At the LAK on r2SCAN geometries level, a Zn atom (bonded to 5 O at 1.97 to 2.34 Å) in amorphous In-Ga-Zn oxide (In:Ga:Zn = 2:2:1) (defect-free, quenched sample 1) (remark: such values missed their lab check; a learned potential made the glass; the sign means little, as η is near 1) shows a ⁶⁷Zn NQCC (C_Q) of 18.7 MHz.
According to PBE0-D3(BJ) on r2SCAN+rVV10 geometries, the reaction Si-N + H2O → Si-OH + H-N of one molecule with one Si-N bond in Si2N2O (amorphous) (a single 1.75 Å bond taken as typical, Si under attack has 1 Si–O and 3 Si–N bonds, leaving N bridges 3 Si with angles of 87° and 134° to the attacked bond) (remark: barely checked against measurements; a learned potential made the glass; probably about 0.2 eV too low, to judge by coupled cluster on molecules; the attacked bond doesn't fully break) has a transition state energy ETS (referenced to the free gas and pristine glass) of 2.55 eV.
At the HSE level, wurtzite AlN with Ca on 16.7% of the cation sites and Ta on 8.33% of the cation sites (stress-free, one quasi-random Al36Ca8Ta4N48 cell) shows a stiffened longitudinal acoustic velocity along c of 8.29 km s⁻¹.
According to r2SCAN+rVV10, a surface Cu atom (bonded to O; 1.2 Å below the surface's top heavy atom; one of 4 alike) of bare Cu2O(111) (remark: another termination may be more stable; the surface is metastable, as it has a lower form) has a d(Cu–O) of 1.91 Å.
At the optB88-vdW//rev-vdW-DF2 level, NH3 adsorbed on the Rh(111) surface with 1.3 preadsorbed Cp ligands per nm² (surface cell area 1.57 nm²) (remark: the same calculation in rev-vdW-DF2 missed its lab check on clean surfaces) shows a surface binding energy of the adsorbate, Eb (negative if bound) of -0.97 eV.
At the r2SCAN+rVV10 level, the (110) surface of monoclinic (P21/c) Hf0.5Zr0.5O2 (bare, lowest termination found) (remark: not checked against measurements) shows a surface energy of 1.81 J/m².
At the optB88-vdW//rev-vdW-DF2 level, the surface reaction SiHI2* → SiI2* + H* on the Si-terminated IrSi(011) surface (axes b < a < c) (remark: not checked against measurements) shows a ΔE_rxn (species adsorbed separately) of -0.30 eV.
According to scalar-relativistic r2SCAN, a pair of neutral Mg and Pd atoms in vacuum (pair potential normalized to the Coulomb repulsion of the bare nuclei, lowest electronic state obtained) (remark: not checked against measurements) has a screening function Φ(R = 0.5 Å) of 0.0669, a screening function Φ(R = 0.6 Å) of 0.0455, a screening function Φ(R = 0.7 Å) of 0.0319, a screening function Φ(R = 0.8 Å) of 0.0229, a screening function Φ(R = 0.9 Å) of 0.0165 and a screening function Φ(R = 1 Å) of 0.0117.
According to rev-vdW-DF2//r2SCAN+rVV10, the etch step (*O)3Si(CH3) + H2O(g) → (*O)2Si(CH3)(OH) + *OH (H2O breaking the Si-O back bond) on a-SiO2 surface at a coverage of 4.1 Si-CH3 nm⁻² (four-coordinate Si site, Si-O = 1.62/1.64/1.67 Å and Si-C = 1.85 Å in the initial state, 1.62 Å bond dissociates, 1.45 nm² periodic cell) (remark: not checked against measurements; may include the release of crowding strain; one patch of a glass that a learned potential made; one site of one small amorphous model) has a reaction energy from separated reactants to product of 0.27 eV.
At the B2GP-PLYP-D3(BJ)//ωB97X-D3(BJ) level, the gas-phase dissociative ionization e⁻ + AlMeI → AlMe⁺ + I + 2 e⁻ (remark: not checked against measurements) shows a 0 K thermochemical threshold energy of 9.89 eV.
According to rev-vdW-DF2, the reaction cyclo[CCCHCHCH]* → CCHCHCHC* on Ru/Si-terminated CsCl-type RuSi(110) (remark: not checked against measurements) has a ΔE_rxn (species adsorbed separately) of -0.08 eV.
According to HSE, Hf on In's site next to a vacancy of In in InGaZnO4 [P2/m] (Ga and Zn ordered in rows, charge -1, spin 1/2, on the In site with 6 O at a mean 2.19 Å and the In site with 6 O at a mean 2.19 Å, about C1 symmetry, nucleus: In with 6 O at 2.13 to 2.21 Å, 5.06 Å from the atom with the most spin) has a Voronoi atomic spin population ρ of 0.000 electrons.
At the one-shot HSE06 on r2SCAN+rVV10 orbitals and geometries level, an isolated slab of 5 cation layers cleaved from bulk rutile SnO2 (P42/mnm) along the (001) plane (bare surfaces) (remark: this method missed its lab check; the k-mesh can miss a band edge) shows a depth of the bulk valence band maximum below the average of the two surface vacuum levels of 7.61 eV.
According to r²SCAN, Al-site Pb in AlN (defect charge of +1) has an off-centre shift of lead relative to the lattice site of 0.00 Å.
At the r2SCAN+rVV10 level, HfO2 in the tetragonal P42/nmc structure with Y replacing 6.25% of the cations, charge-balanced by vacancies on 1.56% of the O sites (-2% biaxial strain relative to the polar phase's (001) plane, lowest-energy orientation for this phase, one Hf30Y2O63 SQS cell) (remark: not checked against measurements) shows an average high-frequency dielectric constant ε∞ of 4.73.
According to r²SCAN, amorphous In-Zn oxide (In:Zn = 5:1) (remark: a learned potential made the glass; sensitive to soft modes) has an ionic part of the static dielectric constant of 11.3.
At the RPBE-D3(0) on r2SCAN+rVV10 geometries level, one Ar atom on free-standing monolayer 1H-WS2 with two S vacancies, one in each face and as close as they can be (remark: r2SCAN+rVV10 missed its lab check on the few such cases measured; bonds of the sheet break open; new bonds form within the sheet; an electronic state is unsure; partly strain, at r2SCAN+rVV10's lattice constant) shows a transition-state energy ETS for crossing the membrane, relative to the free gas of 8.30 eV and a penetration barrier relative to the physisorption minimum of 8.46 eV.
At the ωB97M-V/SMD//B3LYP-D4 level, the wet-etch step in which HF in water breaks the Sc-O bond of the Sc2O3 cluster model Sc(OH)2(H2O)-OSc(OH)2(H2O) (3 added explicit waters, c(etchant) = 1 mol/L, via initial addition of the new group to the metal) (remark: this method missed its lab check; includes the metal's uptake of water; the metal may hold too few waters; forms with a further bridge, which can be much lower, were left out) shows a Gibbs free energy change from the separated reactants to the product complex at 25 °C of -96.5 kJ/mol.
At the r2SCAN+rVV10 with PBEsol's Born charges and ε∞ level, rutile TiO2 with 1 Zr for Ti in 16 formula units (stress-free, space group Fmmm, the ideal rutile cell's axes a ≤ b, single domain at 0 K and fixed strain) (remark: this method missed its lab check; functionals disagree on whether it's polar; its symmetry isn't settled; undoped rutile TiO2 comes out much too soft) shows a secant permittivity along b between ±1 MV/cm of 237, a P_ind along b at 1 MV/cm of 20.91 μC/cm2 and a charged energy density for a b-axis field of 1 MV/cm of 7.48 J/cm³.
At the r²SCAN level, Al [Fm-3m] (under a constant hydrostatic pressure of 4 GPa, in tension along [111], other stresses relaxed, stress and strain counted from the hydrostatic state) (remark: past the first instability in r2SCAN) shows a volume change at 17.5% tensile strain of 11.0 %, a volume change at 20% tensile strain of 12.9 %, a volume change at 22.5% tensile strain of 14.8 %, a volume change at 25% tensile strain of 16.7 %, a volume change at 27.5% tensile strain of 18.7 % and a volume change at 30% tensile strain of 20.6 %.
According to r²SCAN, a vacant Ga site in beta-Ga2O3 (at the Ga site with 4 O neighbors (average distance 1.84 Å), spin moment 3 μB in the +2 charge state and 2 μB in the +1 charge state) (remark: the same atoms are lower as another defect; the spin is unsure; one charge would lose its carrier to a band; the host also self-traps holes; such energies were too low in their lab check) has an optical ionization energy (vertical) for hole detrapping from charge +2 of 1.54 eV.
At the r2SCAN-D4//ωB97X-D3(BJ) level, the gas-phase dissociative ionization e⁻ + CdCl → Cd + Cl⁺ + 2 e⁻ (remark: not checked against measurements) shows a 0 K thermochemical threshold energy of 15.15 eV.
According to r2SCAN + SOC + Boltzmann transport with a constant mean free path, B2 LuHg (r2SCAN-relaxed structure) (remark: the same calculation in r2SCAN missed its lab check) has an ordinary low-field Hall coefficient RH at 295 K (negative for electrons) of 0.671 ×10⁻¹⁰ m³/C.
According to transition-state theory on HSE06-D3(BJ)//r2SCAN+rVV10, the reaction [C2H5O]* + MoO2Cl2 → Cl* + [C2H5O]MoO2Cl at a full inhibitor layer of ethanol (bound by EtOH + OH* → C2H5O* + H2O; 5.9 per nm²) on amorphous HfO2 surface bearing 6.7 OH groups per nm² (1.19 nm² supercell, gas pressure 10 Pa) (remark: not checked against measurements; from a constrained structure, not a true saddle; in the adsorbed product the ligand only bridges to the surface; one patch of a glass that a learned potential made; the constraint may raise the top; with estimated vibrations) has a log10 of the reverse rate constant in s⁻¹ at 400 °C of 11.9.